DFT results

first transition state for NH3-assisted hydrolysis of the Ge–Si bond in Ge(SiH3)2(OH)-SiH3 (SiGe cluster model) in aqueous solution, 3 further explicit waters, etchant at 1 mol/L, associative path; at this point: Ge-O forms and H transfer by ωB97M-V/SMD//B3LYP-D4 → Ge-Si Wiberg bond order (bond to the leaving group) 0.96, intrinsic atomic orbital charge on the central Ge 0.32 e, intrinsic atomic orbital charge on the leaving Si 0.43 e, Ge-O Wiberg bond order (forming bond) 0.14